Ta2Nb3C5 in No. 71 by revPBE -> average DOS within approximately ±0.2 eV of the Fermi level 0.347 states/eV per atom
InGa3Sb3As in No. 156 by r²SCAN+rVV10 -> average DOS within approximately ±0.2 eV of the Fermi level 0.043 states/eV per atom
IrCu in P-6m2 by PBEsol -> average DOS within approximately ±0.2 eV of the Fermi level 1.188 states/eV per atom, mean Fermi speed 3.035 10⁵ m/s
BaFe2HfO6 in No. 123 by PBEsol -> average DOS within approximately ±0.2 eV of the Fermi level 0.516 states/eV per atom, spin polarization near E_F -52.36 %, largest single-site spin moment (m_max) 1.852 μB
GeTaCSn in No. 25 by LDA -> average DOS within approximately ±0.2 eV of the Fermi level 0.550 states/eV per atom, mean Fermi speed 4.196 10⁵ m/s
LaIn2 in No. 74 by optB88-vdW -> average DOS within approximately ±0.2 eV of the Fermi level 0.758 states/eV per atom
FeNi3B2 in No. 42, -0.75% biaxial strain in the (100) plane by PBEsol -> average DOS within approximately ±0.2 eV of the Fermi level 0.799 states/eV per atom, spin polarization near E_F -31.23 %, largest single-site spin moment (m_max) 1.924 μB
TiTaPtZn in No. 99 by PBE -> average DOS within approximately ±0.2 eV of the Fermi level 0.968 states/eV per atom, mean Fermi speed 3.529 10⁵ m/s